Computed values

We ran AM05 on Sn5Ge10Pb (P3m1, No. 156) and found that its density of states within about 0.4 eV of the Fermi level is 0.132 states/eV per atom.